| Compound | System | Theory | Remark | ⁶⁷Zn quadrupole coupling C_Q (eQV_zz/h) [MHz] |
|---|---|---|---|---|
| amorphous InGaZnO4 (a-InGaZnO4) | Zn atom (bonded to 4 O at 1.90 to 2.25 Å), defect-free, quenched sample 4 | LAK on r2SCAN geometries | such values missed their lab check; a learned potential made the glass; the sign means little, as η is near 1 | 27.6 |